With hybrid DFT (HSE06), we obtain for the (010) surface of Ba$_2$ThCu$_2$Se$_5$ in C2/m (slab thickness = 4.2 Å) a calculated E$_{gap}$ of 2.7 eV.

Calculations on a slab model of the (010) surface of Nb$_2$C (≈8 Å thick, Nb → Ti substitution at the outermost Nb sites) with HISS yield a calculated E$_{gap}$ of 0.0 eV.